At the r2SCAN meta-GGA level, La2YbH8 (No. 71) shows a magnetisation of 0.010 T and a spin polarisation at Fermi level of -76 %.
At the r2SCAN+U level, K3V2MoO8 (No. 164) shows an electron density of states mass of 5.5 m_e, an effective density of conduction states at 300 K of 3.2e+20 per cm³, a distance to the next conduction band of its spin of 0.07 eV, a hole mass of 2.6 m_e, a hole density of states mass of 7.6 m_e and an effective density of valence states at 300 K of 5.3e+20 per cm³.